r2SCAN gives Zn at the metal/ceramic-type coincidence boundary joining Ir(111) to the Si-terminated (111) face of 3C-SiC (most energetically favourable site, 1 impurity atom per 0.77 nm², cell matching 4:3, misorientation 30°, strain on SiC 1.9%/1.9%) (remark: an idealized interface, with no sites tried inside the SiC) a solute-to-nearest-Ir distance for the Zn solute of 2.63 Å, a solute-to-nearest-C distance for the Zn solute of 2.81 Å, a solute-to-nearest-Si distance for the Zn solute of 2.95 Å, a Bader charge of the zinc solute of 0.67 e and a zinc solute atomic volume from Voronoi analysis of 14.9 Å³.